Computed values

HSE06 run on ordered Hf₀.₅Zr₀.₅O₂ in Pc, tantalum atom occupying a hafnium lattice site neighboring a magnesium atom occupying a hafnium lattice site (Ta_Hf–Mg_Hf), polar orthorhombic phase, Hf and Zr in alternate (001) planes, charge -2, spin 1/2, about C1 symmetry, nucleus: Hf with 7 O at 2.04 to 2.27 Å, 3.8 Å from the atom with the most spin finished: net spin on the atom (in its Voronoi cell) = 0.005 electrons, net d spin on the atom (in its PAW sphere) = 0.004 electrons
rev-vdW-DF2//r2SCAN+rVV10 run on β-Si₃N₄(0001) surface with 6.0 NH₂/nm² and 6.0 NH/nm², reaction N-SiH(NMe2)2* + N → N-Si(NMe2)2* + NH (hydrogen abstraction by a radical; following N-H* + SiH(NMe2)3 → N-SiH(NMe2)2* + HNMe2; the grafted Si is bonded to one NH of the surface), 1.50 nm² supercell (remark: not checked against measurements) finished: activation barrier (from the adsorbed state) = 0.30 eV, transition-state energy (relative to the separated reactants) = 0.14 eV, reverse barrier (from the adsorbed products) = 0.09 eV, overall barrier (largest rise from any state to a later one, desorption included) = 0.45 eV
rev-vdW-DF2 run on clean Cu(110), ordered monolayer of the phosphonic acid C8H19O3P (R-PO(OH)2 → RPO3H* + ½ H2, R = octyl), 3.19 molecules/nm², 2 per cell (remark: this kind of calculation missed its lab check; such changes were mostly too negative; a thicker slab binds a little more weakly) finished: change in work function on coating = -1.14 eV
harmonic transition-state theory on r2SCAN+rVV10//rev-vdW-DF2 run on the reaction CH3OH* → CH3O* + H* on Mo(110) precovered with 1.7 C6H6 per nm², 1.75 nm² cell (remark: the same calculation in rev-vdW-DF2 missed its lab check on clean surfaces' barriers; any barrier to entering the layer is left out) finished: log10 of the reaction probability per collision from the gas (300 °C, if the layer doesn't block it) = 0.0